ScYSrTe4 [P2/m, #10] by r2SCAN+rVV10 -> electric field gradient Vzz at Sc -2.11 ×10²¹ V/m², Sc quadrupolar asymmetry parameter ηQ 0.13, absolute value of eQV_zz/h at the scandium nucleus 11.2 MHz, frequency of the uppermost Sc NQR line 2.40 MHz
Sr7Sn3N2 [Cmmm] by r2SCAN -> nearest-neighbour bond length d(Sr–N) 2.42 Å, minimum Sn–Sn interatomic distance 3.25 Å, nearest-neighbour bond length d(Sr–Sn) 3.50 Å
AuCuCoLa2 [Cmcm, #63] by r2SCAN -> magnetization 0.10 T, P(EF) -26 %
La3Rh2C2N3 [I4/mmm, #139] by r2SCAN -> 2p orbital population per C atom (occupied states) 2.7, occupied C 2p band center relative to the Fermi level -6.00 eV, 2p orbital population per N atom (occupied states) 3.8, occupied N 2p band center relative to the Fermi level -4.02 eV
Ba2Pt5P [I4mm] by r2SCAN -> V/N 22.3 Å^3/atom
Bi6Ti6Zr [P6/mmm, #191] by r2SCAN -> product of resistivity and electron mean free path along the least favourable axis 26.9 ×10⁻¹⁶ Ω m²
AlGa4Ag2 [R-3m, #166] by r2SCAN -> absorptive part of the interband relative permittivity at 0.5 eV 139, absorptive part of the interband relative permittivity at 0.75 eV 120, absorptive part of the interband relative permittivity at 1 eV 63, absorptive part of the interband relative permittivity at 1.25 eV 43, absorptive part of the interband relative permittivity at 1.5 eV 30, absorptive part of the interband relative permittivity at 2 eV 27
Fe15GaGe4 [P4/mmm] by r2SCAN -> Bader volume averaged over Fe sites 11.4 Å^3, Bader volume averaged over Ga sites 13.1 Å^3, Bader volume averaged over Ge sites 15.0 Å^3
PtAg2F6 [P42/mnm, #136] by r2SCAN -> valence-band separation Ev1 − Ev2 0.00 eV
K3Na2SnP3 [Cmce] by r2SCAN+rVV10 shifted to the HSE06 gap -> refractive index in the long-wavelength limit 2.48, ε_inf 6.15, real part of the complex refractive index at 589 nm 2.95, long-wavelength birefringence 0.090, 589 nm birefringence 0.114, direct absorption onset at α = 1 μm⁻¹ 1.95 eV
Co5Fe3 [C2, #5] by r2SCAN -> net magnetic moment μ 2.27 Bohr magnetons per atom
EuFeP2O7 [P-1] by r2SCAN+U -> separation of the two highest valence bands in the VBM spin channel 0.00 eV
EuTlS2 [R-3m, #166] by r2SCAN+rVV10 -> orbital-resolved DOS at EF for Tl 6s (eV⁻¹ per Tl atom) 0.14, orbital-resolved DOS at EF for Tl 6p (eV⁻¹ per Tl atom) 0.031, orbital-resolved DOS at EF for Eu 5d (eV⁻¹ per Eu atom) 0.070, orbital-resolved DOS at EF for Eu 4f (eV⁻¹ per Eu atom) 1.60, orbital-resolved DOS at EF for S 3p (eV⁻¹ per S atom) 0.37
ZnPtSr2 [P21/m, #11] by r2SCAN -> colour parameter L* 76, a* -6, CIELAB yellow-blue coordinate b* 10, CIELAB chroma C* 11
AuFe2Zr5 [I4/mcm, #140] by r2SCAN -> D(EF) with spin-orbit interaction 0.81 per eV per atom
Zn3Ag2Ba [P6/mmm, #191] by r2SCAN -> Bader volume averaged over Ba sites 26.3 Å^3, Bader volume averaged over Ag sites 21.4 Å^3, Bader volume averaged over Zn sites 19.0 Å^3
Mn4P6N12S [I-43m, #217] by r2SCAN -> 3d orbital population per Mn atom (occupied states) 5.3, barycentre of the filled part of the Mn 3d band referenced to the valence band edge Ev -1.94 eV, 3p orbital population per P atom (occupied states) 1.4, barycentre of the filled part of the P 3p band referenced to the valence band edge Ev -7.64 eV, 2p orbital population per N atom (occupied states) 4.4, barycentre of the filled part of the N 2p band referenced to the valence band edge Ev -4.44 eV
IrCaN [P42/mmc, #131] by r2SCAN -> product of resistivity and electron mean free path along the least favourable axis 77.4 ×10⁻¹⁶ Ω m²
GaZnPt2Ba [I-4m2, #119] by r2SCAN -> compression modulus 89 GPa
EuPdCuP2 [I-4m2] by r2SCAN -> occupied Cu 3d band center relative to the Fermi level -3.48 eV, 3p orbital population per P atom (occupied states) 3.7, occupied P 3p band center relative to the Fermi level -4.57 eV
Pt3B [P2221, #17] by r2SCAN -> product of resistivity and electron mean free path along the least favourable axis 18.0 ×10⁻¹⁶ Ω m²
MgCr2HfS6 [R3] by r2SCAN -> net magnetic moment μ 0.60 Bohr magnetons per atom
Au12Cu6Mn [R-3, #148] by r2SCAN -> net magnetic moment μ 0.00 Bohr magnetons per atom
SrRuRh2Ga4 [R-3m] by r2SCAN -> absolute value of eQV_zz/h at the ruthenium nucleus 32.5 MHz, frequency of the uppermost Ru NQR line 9.75 MHz, electric field gradient Vzz at Rh -1.55 ×10²¹ V/m², Rh quadrupolar asymmetry parameter ηQ 0.00
Zn2NiY [Cmcm, #63] by r2SCAN -> product of resistivity and electron mean free path along the least favourable axis 21.7 ×10⁻¹⁶ Ω m²
AgCs2Br3Cl [Amm2, #38] by r2SCAN+rVV10 -> separation of the two highest valence bands in the VBM spin channel 0.76 eV
AgAsSeS [Pm, #6] by r2SCAN -> nearest-neighbour bond length d(As–S) 2.19 Å, nearest-neighbour bond length d(As–Se) 2.53 Å, nearest-neighbour bond length d(Ag–Se) 2.67 Å
Na2TlLaCl6 [R3] by r2SCAN+rVV10 shifted to the HSE06 gap -> refractive index in the long-wavelength limit 1.73, ε_inf 2.98, real part of the complex refractive index at 589 nm 1.76, long-wavelength birefringence 0.018, 589 nm birefringence 0.019, constringence 36
Sn4Au3RhSr2 [P-4m2, #115] by r2SCAN -> calculated E_gap 0.00 eV
Cd2KCsF6 [P4/mmm, #123] by r2SCAN -> ⟨q_Bader⟩(Cs) 0.91 e, ⟨q_Bader⟩(K) 0.92 e, ⟨q_Bader⟩(Cd) 1.49 e, ⟨q_Bader⟩(F) -0.80 e
Cu2Pd2Cr [C2/m, #12] by r2SCAN -> orbital-resolved DOS at EF for Cr 3d (eV⁻¹ per Cr atom) 0.65, orbital-resolved DOS at EF for Pd 4d (eV⁻¹ per Pd atom) 0.28, orbital-resolved DOS at EF for Cu 3d (eV⁻¹ per Cu atom) 0.11
Sn2Pt9Mg [P4/mmm, #123] by r2SCAN -> V/N 15.9 Å^3/atom